DFT results

* ZnIn2Se4 (I-4): r²SCAN+rVV10 calculated density 5.41 g/cm^3, energy relative to competing phases -19 meV atom⁻¹, E_coh 3.28 eV atom⁻¹ [measured: density 5.44 g/cm³ (defect chalcopyrite)]
* AgPt (#187): PBEsol calculated E_gap 0.00 eV
* ZnCu6O8 (#225): r2SCAN ΔE_f -0.80 eV atom⁻¹
* Mo2NaO4F5 (#5): HSE06+D3 calculated direct gap E_g^dir 5.31 eV, calculated band gap including spin-orbit coupling 5.24 eV, calculated density 3.07 g/cm^3, energy relative to competing phases 90 meV atom⁻¹
* LiFeO2 (Pnma): HSE06 volume per atom 8.8 Å³/atom
* CeTl2LiF6 (#225): r²SCAN, with the LDA for the positron bulk positron lifetime 173 ps
* LiB28N28 (#10): r²SCAN+rVV10 volume per atom 8.7 Å³/atom
* Cd8Te7Se (#216), Cu interstitial (Cu_i): r²SCAN+rVV10 (remark: in a cell of 16 atoms, may include the filling of a band) binding energy of an extra copper atom to the host lattice -1.95 eV
* Al2GaAg2C (#147): r2SCAN calculated density 6.19 g/cm^3, energy relative to competing phases 154 meV atom⁻¹, E_coh 3.86 eV atom⁻¹, electronic density of states at the Fermi level N(E_F) 0.20 per eV per atom
* ZnK4O3 (#9), (021) surface: r2SCAN surface energy 0.40 J m⁻²
* LiAsTeO6 (#102), (100) surface: r2SCAN VBM depth below vacuum 8.70 eV
* InScRb2O4 (#164): HSE06 calculated E_gap 4.23 eV